{"formula": "reaction Ni(CH2CHCH2)(Cp)* + H* → Ni(Cp)* + CH3CHCH2* on Al-terminated Ni2Al3(10-11)", "xc": "rev-vdW-DF2", "remark": "this method missed its lab check; only an estimate, as no saddle converged", "activation barrier from the separately adsorbed reactants [eV]": 1.12}
{"formula": "clean Mo(110)", "case": "band of the antisymmetric deformation of CH3 bonded to C (the higher in wavenumber of 2 such; 2 modes per cell) at the reacting site after the step ZnEt2 → ZnEt* + Et*, 1.1 nm² cell", "xc": "PBEsol", "remark": "such values missed their lab check in r2SCAN+rVV10; the product may have lower forms", "harmonic wavenumber (intensity-weighted mean) [cm-1]": 1416}
{"formula": "an O vacancy with added H and F near the interface of amorphous HfO2 on amorphous InGaZnO4", "case": "5.7 Å into the amorphous HfO2 from interface 1", "xc": "HSE06", "remark": "one site in one model", "net spin moment (charge state +2) [μB]": 0.00}
{"formula": "SiO2(101) (α-cristobalite, single SiOH: 4.9 nm⁻²)", "case": "Mg atom (in C7H9MgO3; bonded to C, and to 3 O of the surface) of the adsorbed product of the step O-Mg(EtCp)* + O3 → O-Mg(EtCpO3)* (earlier: Mg(EtCp)2 binds at O-H and loses EtCp as EtCpH), coverage 0.61 per nm²", "xc": "PBEsol ΔSCF on r2SCAN+rVV10 geometries", "remark": "its lab check passed, but had no case like this; its calibration, in a metal, may not carry over; the product may have lower forms", "core-level Mg 2p3/2 binding energy (from the vacuum level of the adsorbate-free surface, calibrated to one measured line) [eV]": 55.92}
{"formula": "Ru", "sg": "P6_3/mmc", "case": "ordered alloy with W on 1 of 16 Ru sites, neutral Ru15W cell of symmetry P-6m2, in tension along [0001], other stresses relaxed", "xc": "r²SCAN", "transverse strain (perpendicular to the load and to [2-1-10], at 1% tensile strain) [%]": -0.2, "transverse strain (perpendicular to the load and to [2-1-10], at 2.5% tensile strain) [%]": -0.5, "transverse strain (perpendicular to the load and to [2-1-10], at 5% tensile strain) [%]": -1.0, "transverse strain (perpendicular to the load and to [2-1-10], at 7.5% tensile strain) [%]": -1.4, "transverse strain (perpendicular to the load and to [2-1-10], at 10% tensile strain) [%]": -1.7, "transverse strain (perpendicular to the load and to [2-1-10], at 11.2% tensile strain) [%]": -1.9}
{"formula": "MoS2", "case": "recoiling S atom, 2H polytype, bonded to 3 Mo, 150-atom cell at 0 K, at r2SCAN+rVV10's lattice, kicked about 3° off the line of one of its bonds, towards that neighbour, 3° from pointing at a bonded neighbour, 47° from the c axis, on a line that passes 0.1 Å from the Mo atom 2.4 Å ahead, one trajectory after a recoil of 24.8 eV", "xc": "r2SCAN molecular dynamics", "potential energy over the perfect crystal's (at 39.83 fs) [eV]": 9.24, "potential energy over the perfect crystal's (at 58.65 fs) [eV]": 15.53, "potential energy over the perfect crystal's (at 91.55 fs) [eV]": 17.73, "potential energy over the perfect crystal's (at 132.01 fs) [eV]": 17.77, "potential energy over the perfect crystal's (at 197.03 fs) [eV]": 16.34, "potential energy over the perfect crystal's (at 298.85 fs) [eV]": 11.66}
{"formula": "nitrogen vacancy near the SiO2/GaN(1-100) interface", "case": "6.2 Å into the GaN from interface 1, total charge +1, reaction: the N vacancy + H2 → 2 H on its cations", "xc": "HISS", "remark": "one path at one site in one model; not checked against measurements", "reverse barrier [eV]": 2.15}
{"formula": "amorphous indium zinc oxide with an atomic In:Zn ratio of 5:1", "case": "In atom (bonded to 6 O; 2.97 Å from the defect) at interstitial H (charge -1; as a hydroxyl; nearest metals Zn at 2.4 Å, In at 2.6 Å, In at 2.9 Å, In at 3.0 Å and In at 3.0 Å)", "xc": "r²SCAN", "remark": "not checked against measurements; a learned potential made the glass; the structure isn't a minimum in HSE06; it may ionize in a larger cell; metals trap two of the electrons, and in HSE06 such forms are almost never as stable as charge +1; includes a lasting rearrangement of the glass; without the cell's charged background, about 0.2 eV higher per unit of positive charge; with the core hole its sign may differ", "initial-state In 1s binding-energy shift (relative to its element's mean in the defect-free film) [eV]": 0.06, "initial-state In 1s binding-energy shift (relative to the same atom without the defect) [eV]": -0.04}
{"formula": "ZnEt2 adsorbed on hydroxylated α-Al2O3(0001), with 5.1 terminal OH and 5.1 bridging OH per nm²", "case": "coverage 0.73 per nm², intact", "xc": "RPBE-D3//r2SCAN+rVV10", "remark": "not checked against measurements", "adsorption energy (negative if bound) [eV]": -0.62}
{"formula": "2H-AlN", "case": "Ti replacing Al next to Li replacing Al, charge -1, atom: Li with 4 N at 1.99 to 2.12 Å, part of the defect", "xc": "HSE06 ΔSCF on r2SCAN geometries", "remark": "such values missed their lab check, which had only other elements", "core-level Li 1s binding-energy shift (relative to Li on Al's site at charge -2) [eV]": 0.64}
{"formula": "Si28B6P4O75 model of BPSG with three B and two P for every 14 Si", "case": "reaction Si-O + H2S → Si-SH + H-O of one molecule with one Si-O bond, at one 1.62 Å bond picked for a low transition state, with the attacked Si bonded to 4 O, and the leaving O to 2 Si at an angle of 144° to the bond", "xc": "PBE0-D3(BJ) on r2SCAN+rVV10 geometries", "remark": "the same calculation in r2SCAN+rVV10 missed its lab check on reaction energies; the glass is a bond-switching model", "reaction energy (from the free gas and the empty glass, negative if favourable) [eV]": 0.46}
{"formula": "rhombohedral LaAlO3", "sg": "R-3c", "case": "interstitial Ta", "xc": "G0W0@r2SCAN + r2SCAN relaxation energies", "remark": "a lower state may be missing; the guest may have taken a host atom's site; spin-orbit coupling matters here, and is left out; less sure for a partly filled d or f shell; r2SCAN misplaces the host's 4f levels; an unsure finite-size correction; the host's gap may be too narrow; not converged with the cell's size; not checked against measurements", "transition level above valence band (+5/+4) [eV]": 3.61}
{"formula": "gaseous MnCp(CO)(NCMe)", "case": "name: (acetonitrile)(carbonyl)(cyclopentadienyl)manganese", "xc": "ωB97M-V//ωB97X-D3(BJ)", "remark": "a ground state's spin is unsure", "electronic energy of the quintet relative to the triplet [eV]": 0.29}
{"formula": "pristine bixbyite-type In2O3(111)", "case": "F atom (bonded to Mo; one of 4 alike) of intact adsorbed MoF6, coverage 0.56 per nm²", "xc": "HSE06 ΔSCF on r2SCAN+rVV10 geometries", "remark": "its lab check passed, but had no case like this; partly dissociated, with a bond stretched by over 18%; at best metastable, as a reacted form is lower; a bond of the surface opens", "core-level F 1s binding energy (from the vacuum level of the adsorbate-free surface, calibrated to one measured line) [eV]": 689.56}
{"formula": "wurtzite ZnO", "case": "Li at an interstitial site next to Mg replacing Zn, charge +1, Cs symmetry, local vibrational mode: the highest of 5", "xc": "r²SCAN", "remark": "its lab check passed, but had no case like this; may lie within the host's longitudinal optical band", "isotope shift of the harmonic wavenumber (⁶Li in place of ⁷Li at the defect's Li) [cm-1]": 21.1}
{"formula": "Bi1 Sb1 Te3", "sg": "P2/m", "case": "Nb replacing Sb, an ordered alloy", "xc": "r2SCAN+rVV10 with HSE06 band edges", "remark": "a charge may not be stable; a further charge may be stable; this method missed its lab check", "highest stable charge [e]": 2, "lowest stable charge [e]": -1}